crystal, system, functional, remark, "surface segregation energy from a substitutional site in bulk Ir, solute left at its as-cleaved site (negative if bound) [eV]"
Th-doped Σ9 (221)[1-10] symmetric tilt grain boundary of fcc Ir, areal solute density 1/0.89 nm⁻², DFT (r2SCAN), not checked against measurements, -4.40